1. B8 beryllium selenide: DFT (r2SCAN) volumetric mass density 4.92 g/cc, signed distance to the hull of all other phases (positive above) 565 meV per atom, cohesive energy per atom 3.54 eV/atom [experiment: BeSe (F-43m): cohesive energy = 725 kJ/mol (heats of formation); BeSe (sphalerite, F-43m): density = 4.315 g/cm³]
2. Fm-3m CaSe(100) on P-421m BaTe3(001): r2SCAN+rVV10 with HSE06 band edges VBO (CaSe − BaTe3) 1.08 eV, CBO (CaSe − BaTe3) 2.54 eV
3. tetragonal copper gallium sulfide (101) covered by orthorhombic calcium zirconate (010): r2SCAN+rVV10 work per unit area to separate the interface into two free surfaces 0.851 J/m², shortest interatomic distance across the interface 1.83 Å, interface dipole barrier -0.598 eV
4. cubic potassium hexachlorostannate (111)/trigonal lanthanum oxysulfide (0001) heterojunction: r2SCAN+rVV10 with HSE06 band edges VBO (K2SnCl6 − La2O2S) -2.44 eV, CBO (K2SnCl6 − La2O2S) -2.83 eV
5. trigonal BaMg2As2(0001)/trigonal lanthanum oxysulfide (0001) heterojunction, coincidence cell 3: r2SCAN+rVV10 with HSE06 band edges VBO (BaMg2As2 − La2O2S) 1.95 eV, CBO (BaMg2As2 − La2O2S) -0.563 eV
6. α-Pt2Si(112)/cubic SiGe(110), coincidence cell 2: r2SCAN+rVV10 with HSE06 band edges (remark: this method failed a lab check: a barrier's change between two metals on one substrate) electron barrier height 0.802 eV, hole barrier height 0.206 eV
7. niobium disilicide/cadmium sulfide (10-10) contact: r2SCAN with HSE06 band edges (remark: this method failed a lab check: a barrier's change between two contacts on one III–V crystal; this method failed a lab check: a barrier's change between two nitrides or other such compounds on Si or Ge) electron barrier height 0.0714 eV, hole barrier height 2.09 eV
8. Fd-3m C(110) on I-42m Cu2HgSiTe4(110): r2SCAN+rVV10 shortest interatomic distance across the interface 2.01 Å
9. I4/mcm TlSe(110) on P-4m2 AlInAs2(100) [zincblende (110)]: r2SCAN+rVV10 with HSE06 band edges VBO (TlSe − AlInAs2) -0.200 eV, CBO (TlSe − AlInAs2) -1.08 eV
10. orthorhombic lanthanum yttrium oxide (110) covered by hexagonal perovskite Ba5Ta4O15(0001): r2SCAN+rVV10 work per unit area to separate the interface into two free surfaces 1.36 J/m², shortest interatomic distance across the interface 2.46 Å, interface dipole barrier -0.297 eV
11. Yb3Ge5/InGaAs2(110) contact: r2SCAN with HSE06 band edges (remark: this method failed a lab check: a barrier's change between two contacts on one III–V crystal; this method failed a lab check: a barrier's change between two nitrides or other such compounds on Si or Ge) electron barrier height -0.237 eV, hole barrier height 0.756 eV
12. monoclinic yttrium orthosilicate (11-1) covered by rhombohedral aluminum fluoride (0001): r2SCAN+rVV10 work per unit area to separate the interface into two free surfaces 1.79 J/m², shortest interatomic distance across the interface 1.74 Å, interface dipole barrier 3.14 eV
13. fergusonite neodymium niobate (110) covered by rhombohedral MgAl2Se4(0001), coincidence cell 2: r2SCAN+rVV10 work per unit area to separate the interface into two free surfaces 0.356 J/m², shortest interatomic distance across the interface 3.21 Å, interface dipole barrier 0.0744 eV
14. In0.9375Ga0.0625As/In0.3125Al0.5Ga0.1875As0.625Sb0.375 on In0.75Al0.25As(001): HSE06 with spin–orbit coupling CBO (In0.3125Al0.5Ga0.1875As0.625Sb0.375 − In0.9375Ga0.0625As) 0.830 eV, VBO (In0.9375Ga0.0625As − In0.3125Al0.5Ga0.1875As0.625Sb0.375) -0.0331 eV, calculated band gap Eg of In0.9375Ga0.0625As 0.333 eV, calculated band gap Eg of In0.3125Al0.5Ga0.1875As0.625Sb0.375 1.13 eV
15. monoclinic hafnium triselenide (10-1)/cubic rubidium hexachlorostannate (110) heterojunction: r2SCAN+rVV10 with HSE06 band edges VBO (HfSe3 − Rb2SnCl6) 3.38 eV, CBO (HfSe3 − Rb2SnCl6) 0.432 eV
16. trigonal silica(10-10) covered by fcc palladium(111), coincidence cell 3: r2SCAN+rVV10 shortest interatomic distance across the interface 2.13 Å